Computed values

| compound | symmetry | theory | calculated minimum direct band gap [eV] |
|---|---|---|---|
| F$_5$SbTl$_2$ | #99 | HSE06 hybrid DFT | 5.03 |